First-principles data

| crystal | space group | system | method | Einstein frequency along the stiffest axis (all other atoms fixed) [cm-1] | ν̃_E (intermediate-stiffness axis, all other atoms fixed) [cm-1] | single-atom vibrational frequency in the softest direction with all other atoms frozen [cm-1] |
|---|---|---|---|---|---|---|
| wurtzite AlN | P63mc | C on N's site next to C on N's site, charge +4, Cs symmetry, atom: one of the defect's two C, with 1 C and 2 Al as neighbours | r2SCAN | 1304 | 528 | 249 |